First-principles data

Q: What does DFT-PBEsol give for Va<sub>Mn</sub> (q = 0) in K<sub>3</sub>Mn<sub>2</sub>O<sub>8</sub> (potassium manganese oxide) (space group R-3m, rhombohedral) (relative to the pure elements, supercell of 26 atoms)?
A: The formation energy E<sub>f</sub> is 13.2 eV.

Q: What does r2SCAN+SOC give for Heusler ZrAu<sub>2</sub>In (space group Fm-3m, cubic)?
A: The electronic density of states near the Fermi level (within about 0.4 eV) is 0.332 states/eV per atom.